compound; symmetry; case; theory; remark; substitutional energy [eV]
CsCuZrSe3; Cmcm; bromine atom occupying a selenium lattice site (6-fold site), 1 of 18 replaced; PET-OMat-S (machine-learned potential); -; -0.17
potassium difluorophosphate (KPO2F2); Pnma; arsenic atom occupying a phosphorus lattice site, 1 of 4 replaced; OFR2; doubtful: it includes the strain energy of another functional's geometry; 3.80
PoSbI; C2/m; Se substituting for I, 1 in 12; r2SCAN+D4; doubtful: it includes the strain energy of another functional's geometry; 1.21
Ba2PtInO6; Fm-3m; phosphorus atom occupying an oxygen lattice site, 1 of 24 replaced; r2SCAN+D3(BJ)-ATM; -; 5.09
wolframite indium niobate; -; lithium atom occupying an indium lattice site, 1 of 8 replaced; MACE-MPA-0 (machine-learned potential); -; 1.39
Cs2PdH2; I4/mmm; strontium atom occupying a cesium lattice site, 1 of 10 replaced; r2SCAN; -; -0.21
alpha-tungsten; -; substitutional lead atom, 1 of 54 replaced; r2SCAN+SOC; doubtful; 3.23
orthorhombic calcium titanate; -; silver atom occupying a titanium lattice site, 1 of 8 replaced; r2SCAN; -; 11.63